Computed values

Within r2SCAN, a P–vacancy defect pair (P_Si–V_O) in alpha-quartz silica (P3_221) (charge -1, atom: O with 1 Si at 1.63 Å and 1 P at 1.67 Å, 1.5 Å from the defect) is found to have a ground-state Bader charge of O of -1.55 e and a Bader charge difference Δq of O (defective minus pristine crystal) of 0.07 e.
A surface O atom (bonded to 3 Al; accepting an H bond from O; 2.9 Å below the adsorbate-free surface's top heavy atom) beside intact adsorbed SiH3Cl on amorphous Al2O3 with 7.2 OH groups/nm² (θ = 0.90 nm⁻²) was studied in r2SCAN on r2SCAN+rVV10 geometries (remark: one small patch, and a learned potential made the glass; the surface is metastable, as it has a lower form; a bond of the surface opens), where its ground-state Bader charge of O equals -1.63 e and its O Bader charge (core-hole state, incl. hole charge) equals -0.94 e.